DFT results

r²SCAN gives Mo6TaTi [P4/mmm] a field gradient Vzz (Ti) of 0.19 ×10²¹ V/m², a field gradient's asymmetry (Ti) of 0.00, a quadrupole coupling size (Ti) of 1.14 MHz, a highest NQR line (Ti) of 0.244 MHz, a field gradient Vzz (Ta) of -1.01 ×10²¹ V/m² and a field gradient's asymmetry (Ta) of 0.00.
r2SCAN+rVV10 gives Sn5S2Br6 [C2/m] a field gradient Vzz (S) of -1.94 ×10²¹ V/m², a field gradient's asymmetry (S) of 0.95, a quadrupole coupling size (S) of 3.26 MHz and a highest NQR line (S) of 1.86 MHz.
r2SCAN+rVV10 predicts that BaSrCuS3 [Cmcm] has a field gradient Vzz (Ba) of -4.99 ×10²¹ V/m², a field gradient's asymmetry (Ba) of 0.01, a quadrupole coupling size (Ba) of 28.5 MHz, a highest NQR line (Ba) of 14.2 MHz, a field gradient Vzz (Sr) of 3.22 ×10²¹ V/m² and a field gradient's asymmetry (Sr) of 0.98.
r²SCAN predicts that La3CoSi3 [C2/m] has a field gradient Vzz (Co) of -5.05 ×10²¹ V/m², a field gradient's asymmetry (Co) of 0.47, a quadrupole coupling size (Co) of 51.3 MHz and a highest NQR line (Co) of 10.7 MHz.
r²SCAN predicts that PtBiTeO6 [P-31c] has a field gradient Vzz (O) of -13.4 ×10²¹ V/m², a field gradient's asymmetry (O) of 0.32, a quadrupole coupling size (O) of 8.32 MHz and a highest NQR line (O) of 2.45 MHz.
r²SCAN gives Ti6C2N [P42/mnm] a field gradient Vzz (C) of 0.56 ×10²¹ V/m², a field gradient's asymmetry (C) of 0.10, a field gradient Vzz (N) of -0.47 ×10²¹ V/m², a field gradient's asymmetry (N) of 0.84, a quadrupole coupling size (N) of 0.234 MHz and a highest NQR line (N) of 0.225 MHz.
r²SCAN gives PdLaAs2 [Cmcm] a field gradient Vzz (La) of 6.05 ×10²¹ V/m², a field gradient's asymmetry (La) of 0.19, a quadrupole coupling size (La) of 30.1 MHz and a highest NQR line (La) of 6.43 MHz.
r2SCAN+rVV10 predicts that PtPd2Te6 [C2/m] has a field gradient Vzz (Pd) of 2.24 ×10²¹ V/m², a field gradient's asymmetry (Pd) of 0.00, a quadrupole coupling size (Pd) of 35.7 MHz and a highest NQR line (Pd) of 10.7 MHz.
r2SCAN+rVV10 predicts that AgBaTe2S4 [I-42m] has a field gradient Vzz (Ag) of 0.72 ×10²¹ V/m², a field gradient's asymmetry (Ag) of 0.00, a field gradient Vzz (Ba) of -3.63 ×10²¹ V/m², a field gradient's asymmetry (Ba) of 0.00, a quadrupole coupling size (Ba) of 20.7 MHz and a highest NQR line (Ba) of 10.3 MHz.
r2SCAN+U gives CsSrFeF6 [Imma] a field gradient Vzz (Cs) of 5.24 ×10²¹ V/m², a field gradient's asymmetry (Cs) of 0.47, a quadrupole coupling size (Cs) of 0.435 MHz, a highest NQR line (Cs) of 0.091 MHz, a field gradient Vzz (Sr) of 9.23 ×10²¹ V/m² and a field gradient's asymmetry (Sr) of 0.80.
r²SCAN gives LiTl3F6 [Fm-3m] a field gradient Vzz (Li) of 0.00 ×10²¹ V/m², a field gradient Vzz (F) of 9.25 ×10²¹ V/m² and a field gradient's asymmetry (F) of 0.00.
r2SCAN+U+rVV10 gives MoCoTeO6 [P21212] a field gradient Vzz (Co) of -6.40 ×10²¹ V/m², a field gradient's asymmetry (Co) of 0.42, a quadrupole coupling size (Co) of 65.0 MHz, a highest NQR line (Co) of 13.7 MHz, a field gradient Vzz (Mo) of -8.86 ×10²¹ V/m² and a field gradient's asymmetry (Mo) of 0.63.